gas-phase formation of WOI4 and HCl from WOClI3 and HI by protonolysis | PW6B95-D3(BJ)//ωB97X-D3(BJ) (remark: the same calculation in ωB97M-V missed its lab check on transition metals' reaction enthalpies) | H(products) − H(reactants) at 298 K 2.2 kJ/mol
gas-phase protolysis RuCp2 + HBr → RuCpBr + CpH | r2SCAN-D4//ωB97X-D3(BJ) (remark: the same calculation in ωB97M-V missed its lab check on transition metals' reaction enthalpies) | H(products) − H(reactants) at 298 K 172.9 kJ/mol
gas-phase reaction Ru(acac)2(CO) + C6H5OH → RuH(OC6H5)(acac)2(CO), second reactant: a molecular model of a phenolic hydroxyl; surface modeled: an oxidised carbon mask, or a resist; acac: acetylacetonate | ωB97M-V//ωB97X-D3(BJ) (remark: not checked against measurements; a species has a lower, rearranged form; the path may end in a higher isomer of the product; a species is a high-lying triplet, not what would really form) | H(products) − H(reactants) at 298 K 179.5 kJ/mol | Gibbs free energy of reaction at 100 °C and 1 bar 236.3 kJ/mol | Gibbs free energy of reaction at 200 °C and 1 bar 252.9 kJ/mol | Gibbs free energy of reaction at 300 °C and 1 bar 269.3 kJ/mol | Gibbs free energy of reaction at 400 °C and 1 bar 285.7 kJ/mol
gas-phase formation of Ti(PH2)I3 and HI from TiI4 and PH3 by protonolysis | r2SCAN-D4//ωB97X-D3(BJ) (remark: the same calculation in ωB97M-V missed its lab check on transition metals' reaction enthalpies) | H(products) − H(reactants) at 298 K 114.6 kJ/mol
gas-phase protolysis MoHCp2(OH) + H2O → MoCp2(OH)2 + H2 | r2SCAN-D4//ωB97X-D3(BJ) (remark: the same calculation in ωB97M-V missed its lab check on transition metals' reaction enthalpies) | H(products) − H(reactants) at 298 K 3.7 kJ/mol
the gas-phase oxidative addition Rh(hfac)(CO)2 + H2O → RhH(hfac)(OH)(CO)2, hfac: hexafluoroacetylacetonate | PW6B95-D3(BJ)//ωB97X-D3(BJ) (remark: the same calculation in ωB97M-V missed its lab check on transition metals' reaction enthalpies) | H(products) − H(reactants) at 298 K 120.3 kJ/mol
vapor-phase ligand metathesis of Sc(C2H5)2Cl with Zn(C2H5)2 giving Sc(C2H5)3 and Zn(C2H5)Cl | ωB97M-V//ωB97X-D3(BJ) (remark: not checked against measurements) | H(products) − H(reactants) at 298 K 77.8 kJ/mol | Gibbs free energy of reaction at 100 °C and 1 bar 77.9 kJ/mol | Gibbs free energy of reaction at 200 °C and 1 bar 77.4 kJ/mol | Gibbs free energy of reaction at 300 °C and 1 bar 76.8 kJ/mol | Gibbs free energy of reaction at 400 °C and 1 bar 76.0 kJ/mol
InCl3 + GeH3 → InCl2 + GeH3Cl (abstraction, gas phase) | CCSD(T)//ωB97X-D3(BJ) | H(products) − H(reactants) at 298 K -44.1 kJ/mol
vapor-phase ligand metathesis of TaHBr4 with SiH4 giving TaH2Br3 and SiH3Br | r2SCAN-D4//ωB97X-D3(BJ) (remark: not checked against measurements) | H(products) − H(reactants) at 298 K 63.1 kJ/mol
vapor-phase ligand metathesis of ReCl5 with SiH2I2 giving ReCl4I and SiH2ClI | PW6B95-D3(BJ)//ωB97X-D3(BJ) (remark: not checked against measurements; strong spin-orbit coupling is left out) | H(products) − H(reactants) at 298 K -31.3 kJ/mol
the gas-phase ligand exchange TaH3Cp2 + AlH3 → TaH4Cp + AlH2Cp | r2SCAN-D4//ωB97X-D3(BJ) (remark: not checked against measurements) | H(products) − H(reactants) at 298 K 178.1 kJ/mol
the gas-phase oxidative addition IrCl(CO)2 + CH3CH2I → Ir(C2H5)ClI(CO)2 | r2SCAN-D4//ωB97X-D3(BJ) (remark: the same calculation in ωB97M-V missed its lab check on transition metals' reaction enthalpies) | H(products) − H(reactants) at 298 K -125.4 kJ/mol
the gas-phase ligand exchange Ni(acac)2 + AlI3 → Ni(acac)I + Al(acac)I2, acac: acetylacetonate | PW6B95-D3(BJ)//ωB97X-D3(BJ) (remark: not checked against measurements; a ground state's spin is unsure) | H(products) − H(reactants) at 298 K -127.0 kJ/mol
the gas-phase ligand exchange TaH3I2 + BH3 → TaH4I + BH2I | PW6B95-D3(BJ)//ωB97X-D3(BJ) (remark: not checked against measurements) | H(products) − H(reactants) at 298 K 119.2 kJ/mol
the gas-phase protolysis W(CH3)5F + HF → W(CH3)4F2 + CH4 | PW6B95-D3(BJ)//ωB97X-D3(BJ) (remark: the same calculation in ωB97M-V missed its lab check on transition metals' reaction enthalpies) | H(products) − H(reactants) at 298 K -158.0 kJ/mol
vapor-phase ligand metathesis of Mo(CH3)Cl4 with Al(CH3)3 giving Mo(CH3)2Cl3 and Al(CH3)2Cl | CCSD(T)//ωB97X-D3(BJ) (remark: not checked against measurements) | H(products) − H(reactants) at 298 K -92.1 kJ/mol